Computed values

formula	space group	case	method	remark	migration energy Em within the (001) plane excluding ZPE [eV]	Em in the (001) plane (incl. r2SCAN ZPE) [eV]
Ti2AlC	P63/mmc	Cl migration by the interstitial mechanism	r²SCAN+rVV10 on rescaled r²SCAN geometries	not checked against measurements; a lower path may have been missed	1.13	1.11